DFT results

MoTaN2 (P-6m2) by PET-OMat-S (machine-learned potential) -> elastic constant C44 161.7 GPa, Poisson's ratio (Hill average) 0.279, longitudinal speed of sound in a polycrystal 7.059 km/s, transverse speed of sound in a polycrystal 3.909 km/s, elastic Debye temperature 590.9 K
Sn2Ba (P-3m1) by PET-OMat-S (machine-learned potential) -> elastic constant C44 23.81 GPa, Poisson's ratio (Hill average) 0.260, longitudinal speed of sound in a polycrystal 2.987 km/s, transverse speed of sound in a polycrystal 1.702 km/s, elastic Debye temperature 169.5 K